Computed values

Calculations on interstitial W in monoclinic HfO2 (P21/c) (charge +3, spin 1/2, about C1 symmetry, nucleus: Hf with 7 O at 2.04 to 2.25 Å, 3.86 Å from the atom with the most spin) with DD-PBE0 on HSE06 geometries (remark: hardly checked against measurements for such a metal; the isotropic part lacks core polarization) yield an isotropic hyperfine coupling constant of ¹⁷⁷Hf of 9.62 MHz and a dipolar ¹⁷⁷Hf hyperfine coupling constant T (A∥ = a_iso + 2T) of 0.69 MHz.